Simulation summary

Formula & Symmetry & Case & Method & Remark & Defect formation energy [eV] & experimental value \\
\hline
Zr-Ni compound Zr2Ni & I4/mcm & neutral Zr-on-Ni antisite (ZrNi), in the nickel-rich limit, using a cell of 24 atoms & PBE & doubtful: it includes the strain energy of another functional's geometry & 3.52 & - \\
rock salt titanium nitride & - & neutral H interstitial (H_i), in the titanium-rich limit, using a cell of 32 atoms & PET-OMat-S (machine-learned potential) & - & 2.21 & - \\
lithium silver selenide LiAgSe & P2_1 & neutral Li interstitial (Li_i), 24 atoms per supercell, pure elements as reference & PET-MAD-S 1.6 (machine-learned potential) & - & -0.73 & - \\
InAlBN3 & Cm & neutral B-on-Al antisite (site 2 of 2), 36-atom cell, from the pure elements & BLYP+D3(BJ) & doubtful: it includes the strain energy of another functional's geometry & 1.32 & - \\
HAlO2 & Cmc2_1 & neutral vacant H site (VH), 32 atoms per supercell, pure elements as reference & rev-vdW-DF2 & - & 2.99 & - \\
rock salt zirconium nitride & Fm-3m & neutral vacant Zr site (VZr), in the nitrogen-rich limit, using a cell of 32 atoms & LDA & doubtful: it includes the strain energy of another functional's geometry & -0.28 & - \\
body-centered cubic niobium & - & neutral Nb vacancy (VNb), 32 atoms per supercell, pure elements as reference & ADP (force field) & - & 2.62 & Nb (bcc, Im-3m): vacancy formation energy 2.7 eV \\
fluorite-type CuAl2 & - & neutral vacant Cu site (VCu), in the copper-rich limit, using a cell of 48 atoms & PBE & - & 1.51 & - \\
hafnium zirconium chromium nitride HfZrCrN3 & P3m1 & neutral Cr-on-Zr antisite (CrZr), 24 atoms per supercell, pure elements as reference & SevenNet-l3i5 (machine-learned potential) & - & 2.37 & - \\
4H-germanium & P6_3/mmc & neutral Li interstitial (Li_i), 32 atoms per supercell, pure elements as reference & PBE & doubtful & -0.10 & - \\
orthorhombic potassium niobate & - & neutral vacant O site (VO) (6-fold site), 30 atoms per supercell, pure elements as reference & LDA & doubtful: it includes the strain energy of another functional's geometry & 5.62 & - \\
TiSiC2 & P3m1 & neutral vacant C site (VC) (site 8 of 8), 48 atoms per supercell, pure elements as reference & LDA & doubtful: it includes the strain energy of another functional's geometry & 1.36 & - \\
GeSi3 & Amm2 & neutral vacant Si site (VSi) (next to 1 Ge and 3 Si), +0.75% biaxial (11-20) strain, 32-atom supercell, Si-rich conditions & SCAN & doubtful: it includes the strain energy of another functional's geometry & 2.91 & - \\
indium gallium aluminum arsenide In2GaAlAs4 & R3m & neutral vacant In site (VIn) (site 2 of 2), 32 atoms per supercell, pure elements as reference & PBEsol & doubtful & 2.85 & - \\
GeTiO4 & F-43m & neutral Ti-on-Ge antisite (TiGe), 24 atoms per supercell, pure elements as reference & SevenNet-l3i5 (machine-learned potential) & - & -4.35 & - \\
GeSiO4 & I-4 & neutral Ge-on-Si antisite (GeSi), 30 atoms per supercell, pure elements as reference & LDA & doubtful: it includes the strain energy of another functional's geometry & 3.70 & - \\
SnMg2SiN4 & I-4 & neutral vacant Mg site (VMg) (site 2 of 2), 32 atoms per supercell, pure elements as reference & SCAN & doubtful: it includes the strain energy of another functional's geometry & 6.70 & - \\
Ga3AlAs2Bi2 & P3m1 & neutral Ga-on-Al antisite (GaAl), 32 atoms per supercell, pure elements as reference & PBE & - & 0.14 & - \\
indium gallium aluminum oxide InGaAl2O6 & R3 & neutral In-on-Al antisite (InAl) (site 2 of 2), 40 atoms per supercell, pure elements as reference & r2SCAN & - & 4.52 & - \\
Ge3Si5 & Amm2 & neutral vacant Ge site (VGe) (next to 1 Ge and 3 Si), in the germanium-rich limit, using a cell of 32 atoms & rSCAN & doubtful: it includes the strain energy of another functional's geometry & 3.73 & - \\
HfNbCN & P4/mmm & neutral N vacancy, 32-atom cell, from the pure elements & PET-MAD-S 1.6 (machine-learned potential) & - & 2.93 & - \\
SrCaCu2O4 & I4/mmm & neutral Sr vacancy, 32-atom cell, from the pure elements & PBE & - & 7.06 & - \\
zinc tin nitride & P-6m2 & neutral vacant N site (VN) (next to 3 Sn and 2 Zn), 32 atoms per supercell, pure elements as reference & PBE & - & -0.13 & - \\
molybdenum mononitride & P6_3/mmc & neutral vacant N site (VN), in the molybdenum-rich limit, using a cell of 32 atoms & PBE+rVV10L & doubtful: it includes the strain energy of another functional's geometry & 0.37 & - \\
wurtzite tin carbide & - & neutral O interstitial (O_i), in the tin-rich limit, using a cell of 36 atoms & PBE+D3(BJ) & doubtful: it includes the strain energy of another functional's geometry & 0.18 & - \\
Al2SeS & P-6m2 & neutral vacant S site (VS), (0001) biaxial strain ε = +1.5% (indexed on the ordered crystal's axes), 32 atoms per cell, elemental reference states & SCAN & doubtful: it includes the strain energy of another functional's geometry & 4.25 & - \\
Pb2SnSiGe4 & Amm2 & neutral Pb-on-Si antisite (PbSi), 32 atoms per supercell, pure elements as reference & PBE & - & 0.00 & - \\
LiMg14Sn & Amm2 & neutral Mg vacancy (site 6 of 7), 32-atom cell, from the pure elements & PET-MAD-S 1.6 (machine-learned potential) & - & 0.87 & - \\
Hf2S3Se & P3m1 & neutral vacant Se site (VSe), 24 atoms per supercell, pure elements as reference & PBE+D3(BJ) & - & 3.66 & - \\
Ga2PAs & R3m & neutral Ga-on-P antisite (site 2 of 2), 32-atom cell, from the pure elements & PBE & doubtful: it includes the strain energy of another functional's geometry & 2.31 & - \\
scandium gallium nitride ScGaN2 & Cm & neutral Sc-on-Ga antisite (ScGa), biaxially strained by +1% in the (11-20) plane, supercell of 32 atoms, pure-element chemical potentials & SevenNet-0 (machine-learned potential) & - & -2.75 & - \\
Hf-Pd-Bi compound HfPdBi & I4mm & neutral Bi-on-Hf antisite (BiHf), 27 atoms per supercell, pure elements as reference & r2SCAN & - & 1.13 & - \\